{"formula": "A15 Nb3Al", "sg": "Pm-3n", "case": "Mg substituting for Al, 1 in 16", "xc": "r2SCAN+rVV10", "substitution energy [eV]": 1.86}
{"formula": "ScAlGeSe", "sg": "I-4m2, no. 119", "xc": "optB88-vdW", "volume [Å³ per atom]": 20.7}
{"formula": "hcp Er", "xc": "HSE06 hybrid DFT", "density of states within about 0.2 eV of the Fermi level [states/eV per atom]": 0.589, "spin polarisation near the Fermi level [%]": -11.66, "largest spin moment on one atom [μB]": 3.442, "measured": "ordered moment 9 μB (hcp, for Er, neutron diffraction)"}
{"formula": "Ca4AsS2Cl", "sg": "I4/mmm, no. 139", "case": "Si-on-As substitution, 1 in 4", "xc": "optB88-vdW", "net spin moment of the cell [μB]": 1, "largest spin moment on one atom [μB]": 0.206}
{"formula": "K2GeF6", "sg": "Fm-3m", "case": "(111) surface, 14.2 Å film", "xc": "HSE06 hybrid DFT", "ionization energy [eV]": 9.80}
{"formula": "K2Li2SnTe4", "sg": "Fmm2, no. 42", "xc": "MACE-MPA-0+D3(BJ) (machine-learned potential)", "shear modulus (Hill average) [GPa]": 12.26, "Young's modulus (Hill average) [GPa]": 30.76, "Poisson's ratio (Hill average)": 0.254, "longitudinal speed of sound in a polycrystal [km/s]": 2.937, "transverse speed of sound in a polycrystal [km/s]": 1.686, "elastic Debye temperature [K]": 177.8}
{"formula": "Ba2AgZn3Sn4", "sg": "P-4m2, no. 115", "xc": "GAM", "density of states within about 0.4 eV of the Fermi level [states/eV per atom]": 0.336}
{"formula": "Ti3Mo2Pt", "sg": "P4/mmm, no. 123", "case": "neutral interstitial H, 24-atom cell", "xc": "rev-vdW-DF2", "density of states within about 0.4 eV of the Fermi level [states/eV per atom]": 0.912}
{"formula": "CsCeS2(11-20) slab", "sg": "R-3m, no. 166", "case": "4.2 Å film", "xc": "rMS-RPBEl", "remark": "doubtful: it includes the strain energy of another functional's geometry", "surface energy [J/m²]": 0.30}
{"formula": "LiCN", "sg": "Pnma", "xc": "HSE06 hybrid DFT", "calculated band gap [eV]": 7.48}
{"formula": "In4GaTe3Se2(11-20) slab", "sg": "R-3m, no. 166", "case": "4.2 Å film", "xc": "r2SCAN meta-GGA", "mean distance to the nearest neighbour [Å]": 2.753, "distance between the film's outermost nuclei [Å]": 2.799, "shortest distance between two atoms [Å]": 2.647}
{"formula": "SnSi5C4Ge2", "sg": "Pmm2, no. 25", "xc": "GFN1-xTB (tight binding)", "density of states within about 0.4 eV of the Fermi level [states/eV per atom]": 0.054}